Compound	Symmetry	Case	Method	Remark	Result
monoclinic Sr3NiAu	C2/m	(110) surface, 12.0 Å thick	DFT (r2SCAN)	-	D(E) averaged from about 0.2 eV below to about 0.2 eV above EF 0.819 states/eV per atom
orthorhombic ordered TlOCl0.5Br0.5	Pmm2	Se_Br, site fraction 1/4	r2SCAN+D4	-	net spin magnetization integrated over the cell 1 Bohr magnetons; highest spin magnetic moment among all atomic sites 0.716 Bohr magnetons
monoclinic Ge2SbSe3	P2_1/m	-	rVV10	without LO-TO splitting	ω_max(Γ) 238 cm-1
orthorhombic HfCoSi2	Cmcm	(001) surface, 3.9 Å thick	DFT-PBEsol	-	WF 4.65 eV
monoclinic CaHOAt	C2/m	(010) surface, 6.2 Å thick	TM	-	ionization potential (IP) 5.47 eV
In3GaN2As2	Amm2	neutral N-on-As antisite, 32-atom cell	r2SCAN+SOC	-	D(E) averaged from about 0.4 eV below to about 0.4 eV above EF 0.109 states/eV per atom
trigonal TiMo2Se6	P3m1	As_Se (site 6 of 6), site fraction 1/24	r2SCAN+rVV10	-	cell length a 3.371 angstrom; c lattice constant 19.11 angstrom; ⟨dNN⟩ (dopant site, 3-fold coordination) 2.529 angstrom; atomic volume change ΔΩ/Ω0 -0.698 %
InGa2B2As5	Cm	neutral In interstitial, 30-atom cell, from the pure elements	r2SCAN+D4	doubtful: it includes the strain energy of another functional's geometry	E_f 1.73 eV
trirutile Ta2VO6	-	W_Ta, site fraction 1/8	DFT (r2SCAN)	not the ground state	energy of substitution 3.51 eV
monoclinic ordered CuIn0.5Ga0.5SeTe	C2	(100) surface, 8.8 Å thick	PET-OMAD-S (machine-learned potential)	-	specific surface energy 0.59 J/m^2
Ba3Sr4	I4/mmm	(101) surface, 14.2 Å film	vdW-DF3-opt1	-	WF 2.58 eV
rhombohedral Ti3AlC	R-3m	S_C, site fraction 1/7	DFT (r2SCAN)	-	D(E) averaged from about 0.4 eV below to about 0.4 eV above EF 0.766 states/eV per atom